Within r2SCAN, a neutral missing Cu atom in CaCu2O4 (I4_1/a) (Cu-rich) is found to have a formation energy of 4.8 eV.
A neutral N vacancy in Hf3TiN4 (Pm-3m) (site 3d at 0.5 0 0, N-rich) was studied in r2SCAN, where its formation energy equals 3.3 eV.